Calculated properties

compound  symmetry  system  functional  calculated band gap [eV]
MoReS₄  R3m, #160  at p = 3 GPa  optB88-vdW  0.00